DFT results

We ran r2SCAN+rVV10 on Ca4Tl2O5 (space group P-3m1, trigonal) and found that its magnetic moment per atom is 0.00 μB/atom. When As2TeSe2 (space group C2) is calculated with rev-vdW-DF2, the magnetic moment per atom is 0.00 μB/atom. We ran HSE06+D3 on LuTlO2 (space group R-3m, rhombohedral) and found that its magnetic moment per atom is 0.00 μB/atom. We ran r2SCAN+rVV10 on Cs5I4Cl (space group P4/mmm, tetragonal) and found that its magnetic moment per atom is 0.00 μB/atom. We ran r2SCAN+U on MoLiO2 (space group R-3m, rhombohedral) and found that its magnetic moment per atom is 0.00 μB/atom. When K2MnF4 (space group I4/mmm) is calculated with DFT (r2SCAN), the magnetic moment per atom is 0.00 μB/atom. We ran r2SCAN+rVV10 on BaPb2Cl6 (space group P-6) and found that its magnetic moment per atom is 0.00 μB/atom. We ran DFT (r2SCAN) on Ba2FeSnO6 (space group I4mm) and found that its magnetic moment per atom is 0.40 μB/atom. We ran DFT (r2SCAN) on TaNF (space group C2/m, monoclinic) and found that its magnetic moment per atom is 0.00 μB/atom. We ran r2SCAN+rVV10 on Ga2Hg3Br8 (space group P-1, triclinic) and found that its magnetic moment per atom is 0.00 μB/atom. When MgNa4Si2Se6 (space group C2, monoclinic) is calculated with DFT (r2SCAN), the magnetic moment per atom is 0.00 μB/atom. We ran r2SCAN+U on MnP2O7 (space group C2) and found that its magnetic moment per atom is 0.00 μB/atom. We ran r2SCAN+U on Cr3Li4F12 (space group P-1, triclinic) (remark: the magnetic order is undecided) and found that its magnetic moment per atom is 0.53 μB/atom. We ran DFT (r2SCAN) on W2Y5Li3B20 (space group Cmmm, orthorhombic) and found that its magnetic moment per atom is 0.00 μB/atom. When Ag5F3 (space group R32, rhombohedral) is calculated with hybrid DFT (HSE06), the magnetic moment per atom is 0.00 μB/atom. When Lu2CaS4 (space group Pnma, orthorhombic) is calculated with DFT (r2SCAN), the magnetic moment per atom is 0.00 μB/atom.